Task: estimate the r2SCAN with HSE06 band edges result for an O-on-As substitution in IrRhHf2As2 in Pm (on the 1a site, fractional coordinates 0.88, 0, 0.63) (remark: further charges may be stable).
Answer: number of unpaired electrons (q = 0) 1 and number of unpaired electrons (q = -1) 0.00

Q: What does r2SCAN with HSE06 band edges give for antisite W on the Zr sublattice in α-zirconium tungstate (remark: further charges may be stable)?
A: The number of unpaired electrons (q = +2) is 0.00, the number of unpaired electrons (q = +1) is 1, the number of unpaired electrons (q = 0) is 2 and the number of unpaired electrons (q = -1) is 3.

Task: estimate the r2SCAN with HSE06 band edges result for a W vacancy in WSc2O6 in P42/mnm.
Answer: number of unpaired electrons (q = -6) 0.00

Task: estimate the r2SCAN with HSE06 band edges result for a Hg vacancy in Hg2SrO2Cl2 in P21/c (on the 4e position, fractional coordinates 0.4, 0.67, 0.37).
Answer: number of unpaired electrons (q = +2) 2, number of unpaired electrons (q = +1) 1, number of unpaired electrons (q = 0) 0.00, number of unpaired electrons (q = -1) 1 and number of unpaired electrons (q = -2) 0.00

Task: estimate the r2SCAN+rVV10 with HSE06 band edges result for a Se vacancy in Al2BiSe4 in P4/nnc.
Answer: number of unpaired electrons (q = +2) 0.00, number of unpaired electrons (q = 0) 0.00, number of unpaired electrons (q = -2) 0.00 and number of unpaired electrons (q = -3) 1

Task: estimate the r2SCAN+rVV10 with HSE06 band edges result for a Nb vacancy in Nb2S9 in P-1 (Wyckoff position 2i (0.41, 0.4, 0.36)) (remark: further charges may be stable; From another starting structure this defect rearranged the whole cell, so a lower form exists, its energies are upper limits, and its levels may be wrong).
Answer: number of unpaired electrons (q = +1) 0.00, number of unpaired electrons (q = -1) 0.00 and number of unpaired electrons (q = -2) 1

Q: What does r2SCAN with HSE06 band edges give for antisite Sc on the Te sublattice in scandium tellurate (Sc2TeO6) in P42/mnm?
A: The number of unpaired electrons (q = 0) is 1, the number of unpaired electrons (q = -1) is 0.00, the number of unpaired electrons (q = -2) is 1 and the number of unpaired electrons (q = -3) is 0.00.

Q: What does r2SCAN with HSE06 band edges give for interstitial Na in O3-NaRhO2 in R-3m (remark: further charges may be stable)?
A: The number of unpaired electrons (q = +1) is 0.00 and the number of unpaired electrons (q = 0) is 1.

Q: What does r2SCAN with HSE06 band edges give for Be on B's site in YBS3O12 in C2/c (remark: further charges may be stable)?
A: The number of unpaired electrons (q = 0) is 1 and the number of unpaired electrons (q = -1) is 0.00.

Task: estimate the r2SCAN with HSE06 band edges result for Ti on Ta's site in Sr2RhTaO6 in I4/m (remark: further charges may be stable).
Answer: number of unpaired electrons (q = 0) 1 and number of unpaired electrons (q = -1) 0.00

Q: What does r2SCAN with HSE06 band edges give for a N-on-S substitution in Zn4SeS3 in P-43m?
A: The number of unpaired electrons (q = 0) is 1 and the number of unpaired electrons (q = -1) is 0.00.

Task: estimate the r2SCAN with HSE06 band edges result for a Zr vacancy in PZT 75/25 (Pb4Zr3TiO12) in P1 (on the 1a site, fractional coordinates 0.14, 0.69, 0.37).
Answer: number of unpaired electrons (q = +4) 0.00, number of unpaired electrons (q = +1) 1, number of unpaired electrons (q = -1) 1, number of unpaired electrons (q = -2) 0.00 and number of unpaired electrons (q = -4) 0.00